MgLiSn [F-43m]
functional: PET-OMAD-S (machine-learned potential)
min. optical phonon freq. at Γ (imag. as negative): 156.3 cm⁻¹

AlTh [Cmcm, orthorhombic]
functional: r2SCAN
min. optical phonon freq. at Γ (imag. as negative): 83.60 cm⁻¹

Ba2ZrTiO6 [P4/mmm], +2.25% shear strain between [001] and [100]
functional: rigid-ion Morse (force field)
strain energy: 2.202 meV/atom
tangential stress: 2.279 GPa

Ga₇Cs [R3̄m, rhombohedral], -1% uniaxial strain along [0001]
functional: WC
density of states N(E) averaged over approximately EF ± 0.4 eV: 0.190 states/eV per atom